Simulation summary

r2SCAN meta-GGA predicts that Pd3RhBa6 [P21/c, no. 14] has a formation energy per atom of -0.39 eV per atom.

r2SCAN meta-GGA predicts that MnWSrP2 [I-4m2, no. 119] has an electric field gradient V_zz at Sr of -4.33 ×10²¹ V/m², a η of the EFG at Sr of 0.00, an absolute value of the nuclear quadrupole coupling constant of strontium of 31.9 MHz, a frequency of the uppermost Sr NQR line of 5.32 MHz, an electric field gradient V_zz at W of 9.71 ×10²¹ V/m² and a η of the EFG at W of 0.00.

r2SCAN meta-GGA predicts that Ga2Zn2Mg [I4/mmm, no. 139] has a wavelength of the dip in R(λ) of 490 nm and a dip reflectance of 55 %.

r2SCAN meta-GGA gives Fe5SrP3 [Cmcm, no. 63] a cell volume per atom of 14.5 Å^3/atom.

r2SCAN meta-GGA gives Sn3GaV12 [Pmmm, no. 47] a maximum integrated spin magnetization within an atomic sphere of 1.42 μ_B, an average spin splitting within 1 eV below the valence band maximum of 0.028 eV, an average spin splitting in the lowest 1 eV of unoccupied states of 0.031 eV and a maximal spin polarization P of the charge current of 16 %.

r2SCAN meta-GGA predicts that 189Os Mössbauer spectroscopy of BaSr2OsO8 [P2/m, no. 10] has a δ(Os) relative to the ¹⁸⁹Ir source of -2.65 mm/s.

r2SCAN meta-GGA predicts that ScPd2Au [Pmmn] has a n(Sc 3d) per atom summed over filled states of 1.7, a centre of gravity of the occupied Sc 3d states with respect to the Fermi energy of -2.80 eV, a n(Pd 4d) per atom summed over filled states of 9.4, a centre of gravity of the occupied Pd 4d states with respect to the Fermi energy of -2.93 eV, a n(Au 5d) per atom summed over filled states of 9.6 and a centre of gravity of the occupied Au 5d states with respect to the Fermi energy of -4.93 eV.

r²SCAN+rVV10 predicts that Ga2Fr2SeS3 [P1, no. 1] has an electron effective mass at 6° from the normal to the bc plane of 0.30 m0, a m_e* (7° from [011]) of 0.41 m0 and a m_e* (5° from [01−1]) of 0.67 m0.

r2SCAN meta-GGA predicts that In2Zn3La3 [Cmcm, no. 63] has a worst-axis resistivity scaling figure of merit ρ_0 × λ of 34.1 ×10⁻¹⁶ Ω m².

r²SCAN+rVV10 predicts that BaPdSb [I41md] has a cell volume per atom of 29.2 Å^3/atom.

r2SCAN meta-GGA gives Ti2MnIr2AuAl2 [P-4m2] an electronic DOS at the Fermi energy of 0.30 per eV per atom.

r2SCAN meta-GGA gives MoVNaO6 [Cm, no. 8] a cell volume per atom of 12.9 Å^3/atom.

r2SCAN meta-GGA gives U3MgRb4O12 [Im-3m, no. 229] a η of the EFG at U of 0.00.

r²SCAN shifted to the HSE06 gap + SOC predicts that BiCa2Ba2SbS [I4mm, no. 107] has a calculated optical absorption onset relative to E_g of 0.08 eV, a direct optical absorption onset E_onset at 10 μm⁻¹ of 1.81 eV, a 589 nm absorption coefficient due to k-conserving transitions of 23 per μm and a η_max of an ideal 0.5 μm thick solar cell (direct transitions only) of 17.9 %.

r2SCAN meta-GGA predicts that ZnTi4SiN2 [P-6m2, no. 187] has an intraband plasma frequency of 3.50 eV, an rms Fermi velocity ⟨v_F²⟩^(1/2) of 3.32 ×10⁵ m/s, a ρ_0λ product of 14.5 ×10⁻¹⁶ Ω m², a lowest Drude plasma frequency of 1.56 eV, a maximum plasma energy ħω_p of 4.14 eV and a product of bulk resistivity and mean free path (ρ_0λ) along the optimal axis of 10.7 ×10⁻¹⁶ Ω m².

r2SCAN meta-GGA gives SnTiZrC [P63mc, no. 186] an unscreened free-electron (Drude) plasma energy of 4.68 eV, a minimum unscreened ħω_p over polarizations of 3.35 eV, a lowest plasmon energy of 16.11 eV, a solar absorptance of an opaque sample of 47 %, a fraction of daylight transmitted by a 10-nm-thick film of 26 % and a spectral width of the hyperbolic regime of 0.00 eV.

r2SCAN meta-GGA predicts that ZnMn2N [C2/m, no. 12] has a maximum integrated spin magnetization within an atomic sphere of 3.13 μ_B.

When Al2ZnS4 (layered hexagonal) is measured, the band gap is 4.36 eV. HSE06 hybrid DFT predicts that Al2ZnS4 [Pm, no. 6] has a calculated E_g^dir of 3.03 eV and a calculated band gap with SOC of 3.03 eV.

r2SCAN meta-GGA gives Ga4CuIr3 [I4/mmm, no. 139] a lightness in the CIE L*a*b* color space of 78, an a* of 4, a yellowness (b*) of 6 and a metric chroma C*_ab of 7.

r²SCAN + SOC gives K3BS3 [P21/c, no. 14] a r2SCAN band gap with spin-orbit coupling of 3.03 eV.

r2SCAN meta-GGA predicts that Zn2Rh4ZrSi [P4/mmm, no. 123] has a lightness in the CIE L*a*b* color space of 77, an a* of -1, a yellowness (b*) of -2 and a metric chroma C*_ab of 2.

r2SCAN meta-GGA gives NbFe4Ni15 [P4/mmm] an electric field gradient V_zz at Nb of 0.80 ×10²¹ V/m², a η of the EFG at Nb of 0.00, an absolute value of the nuclear quadrupole coupling constant of niobium of 6.20 MHz and a frequency of the uppermost Nb NQR line of 1.03 MHz.

HSE06 hybrid DFT predicts that MoCrSe2S2 [P-6m2, no. 187] has a calculated electronic band gap of 0.23 eV.

HSE06 hybrid DFT gives C38H30S2 [P-1, no. 2] a calculated E_g^dir of 1.55 eV and a calculated band gap with SOC of 1.55 eV.